First-principles data

With PBE, we obtain for the (110) surface of NbP (space group I41md) (3.5 Å film) a surface energy of 2.09 J/m2.